HfSnS4, free-standing 2D crystal
functional: GGA-PBE
mean nearest-neighbour distance: 2.564 Å
distance between the outermost atomic planes: 2.926 Å
a: 3.662 Å
b-axis length: 6.437 Å
⟨d_NN⟩ (Hf site, 6-fold coordination): 2.573 Å

Ta6CN2 (space group P312, trigonal), +2.4% [0001] uniaxial strain, lateral dimensions fixed
functional: LDA
mean nearest-neighbour distance: 2.158 Å
min. Ta–1NN distance: 2.157 Å
first-shell Ta bond distance (max.): 2.165 Å

Ta10Ge3Si3 (space group Fmm2, orthorhombic), +2.4% [100] uniaxial strain, lateral dimensions fixed
functional: GGA-PBE
mean nearest-neighbour distance: 2.634 Å
min. Ge–1NN distance: 2.508 Å
first-shell Ge bond distance (max.): 2.735 Å

Sr2ZrSnO6 (space group I4/m, tetragonal), +2% biaxial strain parallel to (110), zero out-of-plane strain
functional: GGA-PBEsol
mean nearest-neighbour distance: 2.194 Å
min. Sr–1NN distance: 2.653 Å
first-shell Sr bond distance (max.): 2.885 Å

VReS4, free-standing 2D crystal, at the lattice parameters of MoReS4
functional: GGA-PBE
mean nearest-neighbour distance: 2.369 Å
distance between the outermost atomic planes: 3.027 Å
⟨d_NN⟩ (V site, 6-fold coordination): 2.365 Å

ZrPt3Se5Te3 (space group P3m1, trigonal), +2% biaxial strain parallel to (0001), zero out-of-plane strain
functional: PBE+D3(BJ)
mean nearest-neighbour distance: 2.650 Å
min. Se–1NN distance: 2.568 Å
first-shell Se bond distance (max.): 2.743 Å

BiFe2AlO6 (space group R3, rhombohedral), shear strain of +1.2% between the [1-100] and [0001] directions
functional: GGA-PBE
mean nearest-neighbour distance: 1.989 Å
min. Fe–1NN distance: 1.943 Å
first-shell Fe bond distance (max.): 2.234 Å

stannite CuZn2GaS4, +2% [001] uniaxial strain, lateral dimensions fixed
functional: GGA-PBEsol
mean nearest-neighbour distance: 2.302 Å
min. Ga–1NN distance: 2.305 Å
first-shell Ga bond distance (max.): 2.305 Å